Simulation summary

Within hybrid DFT (HSE06), the orthorhombic HfCoSi(010) surface [Pnma, orthorhombic] (9.5 Å film) is found to have an electron work function of 4.51 eV. the orthorhombic Sr3InAlSi2(010) surface [Imm2, orthorhombic] (11.9 Å film) was studied in HSE12s, where its electron work function equals 3.31 eV. Within hybrid DFT (HSE06), the L12 Fe3Pt(311) surface (5.5 Å film) is found to have an electron work function of 4.17 eV. A germanium-on-bismuth substitution in a sheet of SnBiSbTe4 (1 in 4) was studied in DFT (r2SCAN), where its electron work function equals 5.19 eV.